Calculated properties

1. epsilon-Mn4N: DFT-LDA density of electronic states g(E) within roughly 0.2 eV on either side of the Fermi level 0.939 states/eV per atom, degree of spin polarisation around EF 54.94 %, largest local magnetic moment (spin contribution) 2.139 Bohr magnetons [measured: ordered moment = 0.9 μB (for Mn, face-centre site)]
2. tetragonal Fe6PtPdNi2 (space group P4mm): r2SCAN meta-GGA density of electronic states g(E) within roughly 0.2 eV on either side of the Fermi level 0.627 states/eV per atom, degree of spin polarisation around EF -56.53 %, largest local magnetic moment (spin contribution) 3.089 Bohr magnetons
3. hexagonal Sc3RuCoGa4 (space group P-6), -0.8% biaxial strain parallel to (0001): r2SCAN meta-GGA density of electronic states g(E) within roughly 0.2 eV on either side of the Fermi level 0.549 states/eV per atom, E_strained − E_unstrained 1.313 meV atom⁻¹, half-trace of the in-plane stress tensor (compression negative) -1.490 GPa
4. BAl4PSb4 (space group R3m): DFT-LDA density of electronic states g(E) within roughly 0.2 eV on either side of the Fermi level 0.029 states/eV per atom
5. Zr2CoNiSi2 (space group C2/m): HSE06 hybrid DFT density of electronic states g(E) within roughly 0.2 eV on either side of the Fermi level 0.367 states/eV per atom
6. hexagonal Nb6FeAl2 (space group P-62m): r2SCAN meta-GGA density of electronic states g(E) within roughly 0.2 eV on either side of the Fermi level 0.643 states/eV per atom
7. tetragonal RuCuCo2Al4 (space group I4/mmm): HSE06 hybrid DFT density of electronic states g(E) within roughly 0.2 eV on either side of the Fermi level 0.171 states/eV per atom, polycrystalline shear modulus in the Voigt-Reuss-Hill approximation 120.5 GPa, Young's modulus (Voigt–Reuss–Hill average) 297.6 GPa, elastic stiffness coefficient c11 344.6 GPa, elastic stiffness coefficient c12 95.63 GPa, elastic stiffness coefficient c13 131.2 GPa
8. Zr3IrCoNiAl3 (space group P-6): DFT-LDA density of electronic states g(E) within roughly 0.2 eV on either side of the Fermi level 0.533 states/eV per atom